Calculated properties

crystal & symmetry & method & B0 [GPa] \\
\hline
monoclinic InBiS2 & C2/m, no. 12 & SevenNet-l3i5 (machine-learned potential) & 50 \\
tetragonal Pd5Ge7 & I4mm, no. 107 & SevenNet-l3i5 (machine-learned potential) & 110 \\
Li2BiSbS4 & P2/m & DFT (PBEsol) & 48 \\
ZrGeS3Se & Cmc21 & PET-OMat-S+D3(BJ) (machine-learned potential) & 33 \\
rhombohedral La2PbSnO6 & R-3, no. 148 & DFT (PBEsol) & 93 \\
GaSiSb & P-3m1 & DFT (PBEsol) & 60 \\
rhombohedral Ca2Co3Zn & R-3m, no. 166 & DFT (PBEsol) & 90 \\
InGa2Al2N5 & Imm2 & DFT (PBEsol) & 181 \\